Q: What does r²SCAN+rVV10 give for monoclinic Ni3Sn4(100) with a bcc Na(100) overlayer, coincidence cell 4?
A: The W_sep is 1.47 J m⁻², the minimum atom–atom distance between film and substrate is 2.89 angstrom and the work function difference (film minus the substrate) is -1.76 eV.

Q: What does r²SCAN+rVV10 give for Pmc21 AlInN2(110) [wurtzite (10-10)] on P21/c SrNb2O6(101)?
A: The W_sep is 1.83 J m⁻², the minimum atom–atom distance between film and substrate is 1.77 angstrom and the interface dipole Δ is -0.222 eV.

Q: What does r²SCAN+rVV10 give for Pm-3m TiRu(110) on Fd-3m Ca2Nb2O7(110) (remark: this method failed a lab check: work of separation)?
A: The W_sep is 1.88 J m⁻².

Q: What does r²SCAN+rVV10 give for chalcopyrite-type CuPN2(110) with a wurtzite-stannite Cu2MgSiSe4(010) overlayer?
A: The W_sep is 0.741 J m⁻², the minimum atom–atom distance between film and substrate is 1.94 angstrom and the interface dipole Δ is -0.395 eV.